DFT results

r2SCAN gives Au3 K2 (space group Immm, #71) an interband ε$_{2}$ at 0.5 eV of 13, an interband ε$_{2}$ at 0.75 eV of 3.7, an interband ε$_{2}$ at 1 eV of 2.5, an interband ε$_{2}$ at 1.25 eV of 10, an interband ε$_{2}$ at 1.5 eV of 12 and an interband ε$_{2}$ at 2 eV of 14. r2SCAN predicts that Hg3 Yb1 (space group P6$_{3}$/mmc, #194) has a K$_{0}$ of 50 GPa. r2SCAN predicts that Ba2 Cu1 Pd2 (space group C2/c, #15) has a minimum palladium–copper bond distance d$_{min}$ of 2.67 Å and a minimum barium–palladium bond distance d$_{min}$ of 3.15 Å. r2SCAN gives Co5 Sc1 (space group F-43m, #216) a reflectance at 450 nm of 61 %, a reflectance at 550 nm of 59 %, a reflectance at 633 nm of 64 % and a reflectance at 650 nm of 64 %. r2SCAN+rVV10 predicts that the 121Sb nuclear gamma resonance (NGR) spectrum of Na1 Sb1 Te2 (space group R-3m, #166) has a chemical isomer shift of antimony with respect to InSb of -7.21 mm/s, a Sb quadrupole interaction eQV_zz of -0.75 mm/s, a main component V$_{zz}$ of the EFG tensor at Sb of 1.72 ×10²¹ V/m² and a η of the EFG at Sb of 0.00. r2SCAN predicts that CaBiTiO5 (space group P21/c) has a worst-axis ρ$_{0λ}$ of 676 ×10⁻¹⁶ Ω m². Experiment gives PdCl2 (P21/c) a refractive index of 2.5 (monoclinic, at 589 nm, greatest principal value). r2SCAN+rVV10 shifted to the HSE06 gap predicts that gamma-PdCl$_{2}$ has a n$_{∞}$ of 2.32, an optical dielectric constant of 5.39, a n(589 nm) of 2.51, a double refraction at long wavelengths of 0.479, a birefringence value (Δn) at λ = 589 nm of 0.601 and an energy at which direct absorption first reaches 1 per micrometre of 2.73 eV. r2SCAN gives Co4 Cr1 Mn3 (space group I4/mmm, #139) a bare Drude plasma energy of 2.95 eV, a smallest eigenvalue of the unscreened plasma frequency tensor of 2.34 eV, a first (lowest) plasmon energy of 15.25 eV, a Q$_{LSP}$ (−ε′/ε″) at 633 nm of 0.29, a solar absorptance α$_{s}$ (opaque) of 38 % and a daylight transmittance of a 10 nm film of 22 %.